* ZrCl4 on GaN(10-10) with every surface Ga bonded to one F and every surface N bonded to one H, coverage 1.01 per nm², intact: ωB97M-V//r2SCAN+rVV10 (remark: not checked against measurements; at best metastable, as a reacted form is lower in r2SCAN+rVV10) E_ads (negative for stable adsorption) -1.78 eV
* GaPtZr (P-62m): r2SCAN (remark: not checked against measurements; the lattice has imaginary phonons at 295 K in one or more functionals) percentage Ga s character of the projected density of states at the Fermi level 2 %, Ga-p fraction of the projected DOS at the Fermi energy 17 %
* trigonal YOF, iron replacing yttrium, in the growth that favours it most, with chemical potentials relative to the elements of -2.62 eV for Fe and -8.27 eV for Y: r2SCAN with HSE06 band edges (remark: an unsure finite-size correction; not checked against measurements) formation energy at the VBM for charge state -3 17.07 eV
* otherwise clean AlAs(110) surface, reaction AsH3(g) + CH3* → AsH2* + CH4(g) (exchange with a surface group; the molecule's H atom bonds to the surface group's C atom, and the rest of the molecule stays on the surface) at a surface Al atom, a neighbouring As bears H, 1.36 nm² cell: transition-state theory on r2SCAN+rVV10 (remark: not checked against measurements) log10 of the rate in s⁻¹ per unoccupied site for gas-phase reactant at 1 Torr crossing the barrier at 400 °C 1.2, log10 of the rate in s⁻¹ per unoccupied site for gas-phase reactant at 1 Torr crossing the barrier at 550 °C 1.3, log10 of the rate in s⁻¹ per unoccupied site for gas-phase reactant at 1 Torr crossing the barrier at 700 °C 1.4, log10 of the surface reaction rate constant in s⁻¹, starting from the adsorbed state, at 400 °C 5.3, log10 of the surface reaction rate constant in s⁻¹, starting from the adsorbed state, at 550 °C 6.4, log10 of the surface reaction rate constant in s⁻¹, starting from the adsorbed state, at 700 °C 7.2
* interstitial carbon near the interface between nitrided SiO2 and 4H-SiC(11-20), 0.9 Å into the 4H-SiC from interface 2, bonded to 1 C + 2 Si at charge +2, bonded to 4 Si at charge -2, Fermi level at the VBM of 4H-SiC, against graphite: r2SCAN (remark: one site in one model; its depth differs with its charge; not checked against measurements) E_f (q = +2) 4.56 eV
* SnS2-supported PtSSe layer (Se-Pt-S upward) in AbC BaC registry, sites lettered from the bottom, anions in capitals, strained to a common lattice: HSE06 on r2SCAN+rVV10 geometries (remark: not checked against measurements) calculated Eg 1.15 eV
* dissociation of adsorbed CH3CH2OH into adsorbed CH3CH2O and H on the Ru(0001) surface precovered with 1.9 MeCp ligands per nm², 1.59 nm² cell: harmonic transition-state theory on optB88-vdW//rev-vdW-DF2 (remark: the same calculation in rev-vdW-DF2 missed its lab check on clean surfaces' barriers) log10(k1/s⁻¹), forward step, T = 200 °C 9.0, log10(k1/s⁻¹), forward step, T = 300 °C 9.7, log10(k1/s⁻¹), forward step, T = 400 °C 10.2, log10(k_rev/s⁻¹) at 300 °C, per site at unit coverages 2.5
* fluorinated hexagonal (wurtzite) ZnO(10-10) with a surface F density of 11.9 nm⁻², Cl atom (bonded to 2 Zn of the surface) of reacted HCl (split into Cl (on Zn) and H (on O)), coverage 0.75 per nm²: r2SCAN+rVV10 (remark: the surface is metastable, as it has a lower form; other products may be lower) minimum adsorbate–substrate bond length d(Cl–Zn) 2.28 angstrom, maximum Cl–Zn bond distance to the substrate 2.33 angstrom, height above the topmost non-hydrogen atom of the adsorbate-free surface 0.4 angstrom
* (101) surface of α-cristobalite SiO2 with 4.9 Q³ silanols/nm², band of the antisymmetric Si-O stretch of O bonded to two Si (one mode per cell) at the reacting site after the step O-H* + SiMe3(NEt2) → O-SiMe2(NEt2)* + CH4, 1.6 nm² cell: rev-vdW-DF2 (remark: not checked against measurements; the product may have lower forms) per-cell infrared absorption intensity for light polarized normal to the surface 270 km/mol
* RhSi (Pnma), platinum replacing silicon: r2SCAN partial charge on platinum from Bader analysis -0.88 e, atomic magnetic moment of platinum 0 μB, Ω_rel 6.0 Å3, shortest platinum-silicon distance 2.41 angstrom, shortest platinum-rhodium distance 2.62 angstrom
* TiSrO3 (Pm-3m), mode I cleavage on (111), cubic perovskite structure, a cut that shares one atomic plane's atoms between the two sides, with O outermost on one side and Sr and O on the other: r2SCAN+rVV10 on r2SCAN geometries (remark: not checked against measurements; in r2SCAN the structure is unstable, or nearly so, even before it's strained; may depend on the slab's thickness) Griffith work of fracture after relaxation in a 1×1 in-plane cell (both fracture surfaces together) 3.81 J/m2
* hydrolytic cleavage of the indium–phosphorus bond of the InP model compound In(OH)2(H2O)-PH2 by H3O⁺ in aqueous acid, no further explicit waters, etchant at 1 mol/L, hydrolysis: LC-ωPBE-D3(BJ)/SMD//B3LYP-D4 (remark: this method missed its lab check; the change with temperature is unreliable; the metal has fewer neighbors than in many solids, so may react far more easily than its film; the metal may hold too few waters; with so few waters the barrier may be far off; ωB97M-V's barriers on metals are below measured ones) base-10 logarithm of the per-bond Eyring rate in s⁻¹ at 80 °C and an etchant concentration of 1 mol L⁻¹ -1.9, base-10 logarithm of the per-bond Eyring rate in s⁻¹ at 160 °C and an etchant concentration of 1 mol L⁻¹ 0.6
* Ag (Fm-3m), free-standing 1.19 nm thick (111) film, 5 atomic layers, with 6.9 H atoms/nm² adsorbed in an ordered layer on the top face: r2SCAN (remark: the adsorbed layer is unstable against desorbing as molecules) relaxed interlayer distance between layers 1 and 2 from the top 2.414 angstrom, relaxed interlayer distance between layers 2 and 3 from the top 2.373 angstrom, relaxed interlayer distance between layers 3 and 4 from the top 2.364 angstrom
* AlTiN2 (I41/amd), P bound to the Al vacancy, P next to 3 N, one Ti atom moved from its own site to a site of Al: RPBE on rescaled r2SCAN geometries (remark: not checked against measurements; the small cell strains the interstitial, raising its energy; the lone vacancy reconstructs, with one Ti atom moved from its own site to a site of Al) interstitial P–vacancy binding energy without zero-point correction (positive = attractive) 3.45 eV, P–vacancy binding energy (relative to interstitial P, positive for attraction, with r2SCAN ZPE correction) 3.46 eV
* clean hexagonal La2O3(0001), band of the La-O stretch of O bonded to La and Mo (mixed with the Mo-O stretch of O bonded to three La and Mo; the higher in wavenumber of 2 such; one mode per cell) at the reacting site after the step MoO2Cl2 → MoO2Cl* + Cl*, 1.2 nm² cell: r2SCAN+rVV10 (remark: not checked against measurements; the product may have lower forms) per-cell infrared absorption intensity for light polarized normal to the surface 47 km/mol
* cubic diamond (C), substitutional beryllium atom paired with a substitutional aluminum atom, charge 0, spin 1/2, about Cs symmetry, nucleus: C with 4 C at 1.53 to 1.55 Å, 2.41 Å from the atom with the most spin: DD-PBE0 on HSE06 geometries isotropic ¹³C hyperfine coupling constant 15.2 MHz, axial component b of the carbon-13 hyperfine tensor (A∥ = a + 2b) 4.22 MHz, integrated spin magnetization in the atom's Voronoi volume 0.030 electrons
* Zr/1T-PtS2 monolayer with one upper-face S monovacancy (one Zr atom, no substrate), at the transition state for passing through: r2SCAN+rVV10 energy cost of deforming the sheet 1.55 eV
* Si3H8* → SiH3SiH2* + SiH3* on tetragonal WSi2(112) (Si-terminated) with 4.8 CH3/nm² preadsorbed, 1.24 nm² cell: harmonic transition-state theory on r2SCAN+rVV10//rev-vdW-DF2 (remark: the same calculation in rev-vdW-DF2 missed its lab check on clean surfaces' barriers; the layer rearranges into a higher form than its reference, and a lower one may exist; the barrier may be too high, as the path starts above the reactants' lowest state; DFT didn't follow the whole path) log10(k_rev/s⁻¹) at 300 °C, per site at unit coverages 1.6
* amorphous In-Ga-Zn-O (In:Ga:Zn = 5:1:6), O atom (bonded to 3 In and 1 Zn; 3.98 Å from the defect) at interstitial H (charge +1; as a hydroxyl; nearest metals In at 2.5 Å, In at 2.6 Å, In at 2.7 Å, Ga at 2.7 Å and Zn at 3.0 Å): r2SCAN (remark: such values missed their lab check; a learned potential made the glass) C_Q(¹⁷O) 2.04 MHz, ηQ 0.71
* (10-14) facet of FeCl2, reaction FeI* + Cl* + HI(g) → FeI2* + HCl(g) at a top Fe atom (originally bonded to 5 Cl), 1.50 nm² cell: rev-vdW-DF2//r2SCAN+rVV10 (remark: not checked against measurements; its electronic state is in doubt) reaction energy of the ligand's uptake -0.20 eV
* ZrHfO4 (Pc), silicon replacing hafnium paired with carbon replacing oxygen, polar orthorhombic phase, Hf and Zr in alternate (001) planes, charge -2, at a 4-fold site of O, C1 symmetry, local vibrational mode: the 2nd highest of 3: PBEsol at r2SCAN's lattice (remark: its lab check passed, but had no case like this; the structure may be metastable in r2SCAN) harmonic wavenumber ν̃ 810 cm⁻¹
* gaseous Ge(NMe2)2, name: bis(dimethylamido)germanium: binary-encounter-Bethe (BEB) theory on G0W0 levels//ωB97X-D3(BJ) (remark: not checked against measurements) electron energy at the ionization cross section maximum 70 eV
* Si(110) covered with hydrogen except at the reacting site, band of the symmetric Ge-H stretch of GeH3 bonded to Ge (one mode per cell) at the reacting site after the step Ge2H6(g) → Ge2H5* + H* (at two bonded surface atoms (bare Si and bare Si)), 1.3 nm² cell: r2SCAN+rVV10 (remark: the product may have lower forms) band position (harmonic approximation) 2128 cm⁻¹, Morse-corrected vibrational frequency 2051 cm⁻¹, ω_harm (D in place of H) 1509 cm⁻¹
* CaF2 (Fm-3m), Br on F's site, in the growth that favours it most, with chemical potentials relative to the elements of -3.53 eV for Br and -6.36 eV for F: r2SCAN with HSE06 band edges (remark: not checked against measurements) formation energy at the VBM for charge state +1 0.24 eV, formation energy at the VBM for charge state 0 2.44 eV, formation energy at the VBM for charge state -1 11.83 eV, ΔHf (EF = E_VBM + Eg/2) 2.44 eV
* single O adatom on monolayer MoSe2: r2SCAN+rVV10 (remark: not checked against measurements) adsorption energy relative to the free atom (negative = bound) -2.737 eV
* Au substituting for Cu at the Σ5 (210)[001] symmetric tilt grain boundary in fcc Cu, one Au atom per 0.14 nm² of boundary, pulled along its normal at 0 K with the lateral lattice held, 30-site bicrystal 3.6 Å across at its narrowest with boundaries 12 Å apart, strain counted from the clean bicrystal's length, tension positive: RPBE (remark: not fully relaxed) axial stress at an applied strain of 21.75% 9.7 GPa, axial stress at an applied strain of 22.5% 10.2 GPa, axial stress at an applied strain of 24% 10.2 GPa, axial stress at an applied strain of 27% 10.3 GPa, axial stress at an applied strain of 30% 9.6 GPa
* gas-phase reaction NiF2 + SiH4 → NiHF + SiH3F: CCSD(T)//PBE0-D3(BJ) (remark: not checked against measurements; the program warned about an electronic state; oxidative addition wasn't searched) one-step enthalpic barrier at 298 K, measured from the isolated reactants 6.7 kJ mol⁻¹
* amorphous In-Ga-Zn-O (In:Ga:Zn = 2:3:1), O atom (bonded to 2 Ga and 1 Zn; 3.10 Å from the defect) at an O vacancy (charge +2; the missing O was bonded to 1 In and 2 Ga; nearest metals Ga at 2.3 Å, Ga at 2.4 Å, In at 2.6 Å, Zn at 2.8 Å and Ga at 3.1 Å): LAK on r2SCAN geometries (remark: such values missed their lab check; a learned potential made the glass; includes a lasting rearrangement of the glass; the sign means little, as η is near 1) C_Q(¹⁷O) -3.83 MHz
* amorphous In-Ga oxide (In:Ga = 1:2), O atom (bonded to 2 In and 1 Ga; 3.45 Å from the defect) at an O vacancy with one H 2.3 Å away (charge -1; as H on metal; the missing O was bonded to 1 In and 3 Ga; the metals nearest to the vacant site are Ga at 1.6 Å, Ga at 1.7 Å, Ga at 2.3 Å, In at 2.7 Å and Ga at 3.3 Å): LAK on r2SCAN geometries (remark: such values missed their lab check; a learned potential made the glass; metals trap two of the electrons, and in HSE06 such forms are almost never as stable as charge +1; the sign means little, as η is near 1) C_Q(¹⁷O) -4.00 MHz
* post-reaction complex for the gas-phase ligand metathesis TaH3(CH3O)2 + SiH4 → TaH4(CH3O) + SiH3OCH3, singlet: r2SCAN-D4//ωB97X-D3(BJ) (remark: not checked against measurements) enthalpy relative to the separated reactants at 298 K 42.9 kJ mol⁻¹
* amorphous HfO2 on monolayer MoS2, Hf atom (bonded to 6 O at 1.95 to 2.69 Å; 2.5 Å from the defect's centre; 2.5 Å into the amorphous HfO2 from the interface) at an O vacancy (charge +2; 1.1 Å into the amorphous HfO2 from the interface) in a stack: HSE06 ΔSCF on HSE06+D3(BJ) geometries (remark: atoms' shifts narrowly missed their lab check; one small model of the interface; the defect has rebonded away from its first site; the frozen core made Hf's shifts 21% too large in test molecules) ΔEB(Hf 4f) relative to the same atom in the defect-free system 0.96 eV
* Zn3MgSe4 (P-43m), silicon interstitial, an ordered alloy: G0W0 from r2SCAN + r2SCAN relaxation energies (remark: a lower state may be missing; the host's gap may be too narrow; not converged with the cell's size; not checked against measurements) (+2/+1) defect level above the top of the valence band 1.72 eV, (+1/0) defect level above the top of the valence band 1.84 eV